DFT-HSE06 run on K2SrMgP2 in P-4m2, no. 115, on the lattice of K2CaMgP2 finished: mean NN distance = 2.950 Å, ⟨d_NN⟩ (Sr site, 4-fold coordination) = 2.821 Å
DFT-HSE06 run on CaCuTeF in P4/nmm, no. 129, +1.5% biaxial strain in the (001) plane, other dimensions held finished: mean NN distance = 2.545 Å, minimum first-shell distance around Te = 2.680 Å, distance from Te to its farthest first-shell neighbor = 2.680 Å
DFT-r2SCAN run on CsKPbF6 in P3m1, -3% biaxial strain in the (0001) plane, other dimensions held finished: mean NN distance = 2.248 Å, minimum first-shell distance around F = 2.068 Å, distance from F to its farthest first-shell neighbor = 2.076 Å
DFT-HSE06 run on Ti2ZrNi4Sb4 in I-42m, no. 121, +3% shear strain between [100] and [001] finished: mean NN distance = 2.506 Å, minimum first-shell distance around Zr = 2.537 Å, distance from Zr to its farthest first-shell neighbor = 2.570 Å
HSE06+D3 run on magnesium telluride in R-3m, no. 166, +2% uniaxial strain along [11-20], other dimensions held finished: mean NN distance = 2.790 Å, minimum first-shell distance around Te = 2.790 Å, distance from Te to its farthest first-shell neighbor = 2.877 Å
DFT-r2SCAN run on NbNiCuAl in F-43m, no. 216, on the lattice of ZrNiCuAl finished: mean NN distance = 2.658 Å, ⟨d_NN⟩ (Nb site, 8-fold coordination) = 2.658 Å
DFT-r2SCAN run on RuPb in Pm-3m, no. 221, on the lattice of RuSn finished: mean NN distance = 2.779 Å, ⟨d_NN⟩ (Pb site, 8-fold coordination) = 2.779 Å
DFT-r2SCAN run on VCuSe2 in P6_3mc, no. 186, on the lattice of NbCuSe2 finished: mean NN distance = 2.450 Å, ⟨d_NN⟩ (V site, 7-fold coordination) = 2.634 Å
DFT-r2SCAN run on In3NAs2 in P3m1, no. 156, +2% biaxial strain in the (10-10) plane, other dimensions held finished: mean NN distance = 2.423 Å, minimum first-shell distance around In = 2.181 Å, distance from In to its farthest first-shell neighbor = 2.694 Å
DFT-r2SCAN run on La2GeMoO8 in I-4, no. 82, +2.4% biaxial strain in the (001) plane, other dimensions held finished: mean NN distance = 1.913 Å, minimum first-shell distance around Ge = 1.797 Å, distance from Ge to its farthest first-shell neighbor = 1.797 Å
DFT-r2SCAN run on ScBi2SbS6 in P1, +2.4% uniaxial strain along [001], other dimensions held finished: mean NN distance = 2.554 Å, minimum first-shell distance around S = 2.451 Å, distance from S to its farthest first-shell neighbor = 3.378 Å
DFT-PBEsol run on KHg2BSe2S2 in Pmn2_1, no. 31, on the lattice of AgHg2BSe2S2 finished: mean NN distance = 2.198 Å, ⟨d_NN⟩ (K site, 4-fold coordination) = 2.936 Å
DFT-r2SCAN run on Pt2CdGa in P4/mmm, no. 123 finished: mean NN distance = 2.699 Å, lattice parameter along the a axis = 2.921 Å, lattice constant c = 7.460 Å, ⟨d_NN⟩ (Cd site, 12-fold coordination) = 2.941 Å
DFT-r2SCAN run on YPd2AlGa2 in P-3m1, on the lattice of YPd2ZnGa2 finished: mean NN distance = 2.638 Å, ⟨d_NN⟩ (Al site, 14-fold coordination) = 2.882 Å
DFT-HSE06 run on Ga4NP2As in I-42m, +1.8% shear strain between [110] and [001] finished: mean NN distance = 2.140 Å, minimum first-shell distance around N = 1.992 Å, distance from N to its farthest first-shell neighbor = 2.005 Å
DFT-r2SCAN run on HfPbO4 in Cmmm, on the lattice of HfSnO4 finished: mean NN distance = 2.046 Å, ⟨d_NN⟩ (Pb site, 6-fold coordination) = 2.112 Å
DFT-HSE06 run on TiRuFeGe in F-43m, +3% uniaxial strain along [001], other dimensions held finished: mean NN distance = 2.577 Å, minimum first-shell distance around Ge = 2.577 Å, distance from Ge to its farthest first-shell neighbor = 2.577 Å
DFT-r2SCAN run on HgCdSe2 in P3m1, no. 156, on the lattice of HgZnSe2 finished: mean NN distance = 2.562 Å, ⟨d_NN⟩ (Cd site, 4-fold coordination) = 2.558 Å
DFT-r2SCAN run on Ge2SiC in Pmm2, +3% biaxial strain in the (001) plane, other dimensions held (remark: doubtful: the k-mesh, or the interpolation on it, may be too coarse) finished: mean NN distance = 2.108 Å, minimum first-shell distance around Si = 1.933 Å, distance from Si to its farthest first-shell neighbor = 1.933 Å
DFT-r2SCAN run on Ag2BiGaS4 in I-4, on the lattice of Ag2BiGaSe4 finished: mean NN distance = 2.504 Å, ⟨d_NN⟩ (S site, 4-fold coordination) = 2.650 Å
DFT-r2SCAN run on LuAs2P in Pm, no. 6, on the lattice of LaAs2P finished: mean NN distance = 2.542 Å, ⟨d_NN⟩ (Lu site, 9-fold coordination) = 3.152 Å
DFT-r2SCAN run on NaLuRuH6 in F-43m, +4.5% shear strain between [110] and [001] finished: mean NN distance = 1.848 Å, minimum first-shell distance around Ru = 1.691 Å, distance from Ru to its farthest first-shell neighbor = 1.693 Å
DFT-r2SCAN run on cubic cerium dioxide, +2% biaxial strain in the (001) plane, other dimensions held finished: mean NN distance = 2.385 Å, minimum first-shell distance around O = 2.385 Å, distance from O to its farthest first-shell neighbor = 2.385 Å
DFT-r2SCAN run on trigonal LN, +2.4% uniaxial strain along [0001], other dimensions held finished: mean NN distance = 1.916 Å, minimum first-shell distance around O = 1.876 Å, distance from O to its farthest first-shell neighbor = 2.252 Å